Simulation summary

## Y2RuAuAl4 in Amm2, no. 38
r2SCAN results
intraband plasma frequency: 3.60 eV
root-mean-square Fermi velocity: 4.21 ×10⁵ m/s
ρ·λ: 17.5 ×10⁻¹⁶ Ω m²
smallest principal plasma frequency: 2.62 eV
largest principal value of ω_p: 4.61 eV
product of bulk resistivity and mean free path (ρ_0λ) along the optimal axis: 11.2 ×10⁻¹⁶ Ω m²

## Y2S in P-3m1, no. 164
r2SCAN+rVV10 results
intraband plasma frequency: 1.73 eV
root-mean-square Fermi velocity: 2.41 ×10⁵ m/s
ρ·λ: 45.1 ×10⁻¹⁶ Ω m²
smallest principal plasma frequency: 1.43 eV
largest principal value of ω_p: 1.86 eV
product of bulk resistivity and mean free path (ρ_0λ) along the optimal axis: 37.2 ×10⁻¹⁶ Ω m²